Simulation summary

r2SCAN shifted to the HSE06 gap predicts that MoBa2O3F4 (#9) has a refractive index along the b axis at 589 nm of 1.79, a principal index of refraction at λ = 589 nm with vibration direction 63° from c of 1.87 and a refractive index for 589 nm light polarised at an angle of 27° to the a-axis of 1.90.
r2SCAN+U shifted to the HSE06 gap gives MoPbRbF6 (#74) a refractive index along the a axis at 589 nm of 1.63, a refractive index along the b axis at 589 nm of 1.67 and a refractive index n_c at 589 nm of 1.66.
r2SCAN shifted to the HSE06 gap with spin–orbit coupling gives BiN3O9 (#14) a refractive index for 589 nm light polarised at an angle of 37° to the a-axis of 1.84, a refractive index along the b axis at 589 nm of 1.87 and a principal index of refraction at λ = 589 nm with vibration direction 40° from c of 1.93.
r2SCAN shifted to the HSE06 gap predicts that In2Zn2O5 (#160) has a n_o(589 nm) of 2.09 and a refractive index n_c at 589 nm of 2.06. Experiment gives In2Zn2O5 (phase not stated) a refractive index of 2.4 (film, approximate value).
r2SCAN+rVV10 shifted to the HSE06 gap gives CrO3 (Amm2) a refractive index along the a axis at 589 nm of 2.20, a refractive index along the b axis at 589 nm of 2.46 and a refractive index n_c at 589 nm of 2.06. In experiments on CrO3 (Ama2), the refractive index is 1.874 (film, at 564 nm).
r2SCAN shifted to the HSE06 gap predicts that PtAgSbS3 (#19) has a refractive index along the a axis at 589 nm of 3.67, a refractive index along the b axis at 589 nm of 4.02 and a refractive index n_c at 589 nm of 4.50.
r2SCAN+rVV10 shifted to the HSE06 gap predicts that Sn7Ba6S20 (#15) has a refractive index along the b axis at 589 nm of 2.46, a principal index of refraction at λ = 589 nm with vibration direction 45° from c of 2.52 and a refractive index for 589 nm light polarised at an angle of 44° to the a-axis of 2.53.
r2SCAN+rVV10 shifted to the HSE06 gap predicts that C16H13BN2 (P21) has a principal index of refraction at λ = 589 nm with vibration direction 19° from c of 1.82, a refractive index along the b axis at 589 nm of 2.00 and a refractive index for 589 nm light polarised at an angle of 45° to the a-axis of 2.26.
r2SCAN shifted to the HSE06 gap predicts that MnBeKS3 (#63) has a refractive index along the a axis at 589 nm of 3.24, a refractive index along the b axis at 589 nm of 2.37 and a refractive index n_c at 589 nm of 2.56.
r2SCAN shifted to the HSE06 gap predicts that Cu3As4O6F6 (#8) has a n(589 nm) nearly ⊥ ab of 1.90, a refractive index along the b axis at 589 nm of 1.95 and a refractive index for 589 nm light polarised at an angle of 3° to the a-axis of 2.02.
r2SCAN+rVV10 shifted to the HSE06 gap predicts that C4H8Cl3GaO (P21/m) has a principal index of refraction at λ = 589 nm with vibration direction 49° from c of 1.60, a refractive index for 589 nm light polarised at an angle of 35° to the a-axis of 1.65 and a refractive index along the b axis at 589 nm of 1.66.
r2SCAN shifted to the HSE06 gap predicts that Rb2Pd3PtO6 (R-3m) has a n_o(589 nm) of 2.39 and a refractive index n_c at 589 nm of 1.95.
r2SCAN shifted to the HSE06 gap with spin–orbit coupling predicts that InScPb2Br8 (#10) has a refractive index for 589 nm light polarised at an angle of 45° to the a-axis of 2.32, a principal index of refraction at λ = 589 nm with vibration direction 44° from c of 2.41 and a refractive index along the b axis at 589 nm of 2.51.
r2SCAN+rVV10 shifted to the HSE06 gap predicts that InScBa2S5 (#36) has a refractive index along the a axis at 589 nm of 2.52, a refractive index along the b axis at 589 nm of 2.47 and a refractive index n_c at 589 nm of 2.48.
r2SCAN shifted to the HSE06 gap with spin–orbit coupling gives Pb3RbBr7 (#12) a refractive index n_c at 589 nm of 2.36, a n(589 nm) for E ⊥ bc of 2.39 and a refractive index along the b axis at 589 nm of 2.60.
r2SCAN+U shifted to the HSE06 gap predicts that Ba2CeC3O9F (#11) has a principal index of refraction at λ = 589 nm with vibration direction 41° from c of 1.58, a refractive index along the b axis at 589 nm of 1.70 and a refractive index for 589 nm light polarised at an angle of 28° to the a-axis of 1.71. As measured, Ba2CeC3O9F (zhonghuacerite) has a refractive index of 1.745 (at 589 nm, in the basal plane).
r2SCAN shifted to the HSE06 gap gives Sr2CuCrO3S (P4/nmm) a n_o(589 nm) of 2.31 and a refractive index n_c at 589 nm of 2.33.
r2SCAN shifted to the HSE06 gap gives Zn2InO6P (#15) a principal index of refraction at λ = 589 nm with vibration direction 3° from c of 1.81, a refractive index along the b axis at 589 nm of 1.82 and a refractive index n for 589 nm light polarised nearly normal to the b–c plane of 1.85.
r2SCAN+rVV10 shifted to the HSE06 gap gives Sc2OI3 (#12) a refractive index for 589 nm light polarised at an angle of 10° to the a-axis of 1.73, a refractive index along the b axis at 589 nm of 2.98 and a principal index of refraction at λ = 589 nm with vibration direction 31° from c of 3.39.
r2SCAN+rVV10 shifted to the HSE06 gap gives Ga2LiRbCl8 (#148) a n_o(589 nm) of 1.74 and a refractive index n_c at 589 nm of 1.73.
r2SCAN shifted to the HSE06 gap gives GaNiDy3Se7 (#173) a n_o(589 nm) of 2.97 and a refractive index n_c at 589 nm of 3.09.
r2SCAN+rVV10 shifted to the HSE06 gap gives Mg(NH3)(H5BN)2 (P21/c) a refractive index for 589 nm light polarised at an angle of 27° to the a-axis of 1.59, a refractive index along the b axis at 589 nm of 1.60 and a principal index of refraction at λ = 589 nm with vibration direction 33° from c of 1.60.
r2SCAN shifted to the HSE06 gap gives Li4VN3 (Ibca) a refractive index along the a axis at 589 nm of 2.47, a refractive index along the b axis at 589 nm of 2.49 and a refractive index n_c at 589 nm of 2.61.
r2SCAN+rVV10 shifted to the HSE06 gap predicts that NaCsTeCl6 (#149) has a n_o(589 nm) of 1.92 and a refractive index n_c at 589 nm of 1.93.
r2SCAN+rVV10 shifted to the HSE06 gap predicts that C6H5N3O2 (#19) has a refractive index along the a axis at 589 nm of 2.07, a refractive index along the b axis at 589 nm of 2.73 and a refractive index n_c at 589 nm of 2.09.
r2SCAN shifted to the HSE06 gap predicts that Lu5GaS9 (P-1) has a refractive index for 589 nm light polarised at an angle of 27° to the b-axis of 2.47, a principal index of refraction at λ = 589 nm with vibration direction 22° from c of 2.49 and a refractive index for 589 nm light polarised at an angle of 24° to the a-axis of 2.51.
r2SCAN+rVV10 shifted to the HSE06 gap gives AgCeBr6 (#2) a refractive index for 589 nm light polarised at an angle of 47° to the b-axis of 1.14, a principal index of refraction at λ = 589 nm with vibration direction 38° from c of 2.15 and a refractive index for 589 nm light polarised at an angle of 25° to the a-axis of 2.45.
r2SCAN+U shifted to the HSE06 gap predicts that ScNiF6 (#148) has a n_o(589 nm) of 1.62 and a refractive index n_c at 589 nm of 1.63.
r2SCAN+rVV10 shifted to the HSE06 gap gives AuCsSiSe3 (#12) a refractive index for 589 nm light polarised at an angle of 6° to the a-axis of 2.24, a refractive index along the b axis at 589 nm of 2.35 and a n(589 nm) nearly ⊥ ab of 2.52.
r2SCAN+U+rVV10 shifted to the HSE06 gap predicts that VInTl2Cl6 (#2) has a principal index of refraction at λ = 589 nm with vibration direction 46° from c of 2.19, a refractive index for 589 nm light polarised at an angle of 11° to the a-axis of 2.40 and a refractive index for 589 nm light polarised at an angle of 50° to the b-axis of 2.70.
r2SCAN shifted to the HSE06 gap gives Na2BaSr2Sn2 (R-3m) a n_o(589 nm) of 3.05 and a refractive index n_c at 589 nm of 4.12.
r2SCAN+rVV10 shifted to the HSE06 gap gives C12H10Cl2N2O6 (#2) a principal index of refraction at λ = 589 nm with vibration direction 27° from c of 1.55, a refractive index for 589 nm light polarised at an angle of 16° to the b-axis of 1.93 and a refractive index for 589 nm light polarised at an angle of 29° to the a-axis of 2.03.